First-principles data

Formula, Space group, Theory, Shear elastic modulus [GPa], Modulus of elasticity [GPa]
Cd2PbO4, Pbam, r2SCAN meta-GGA, 43, 116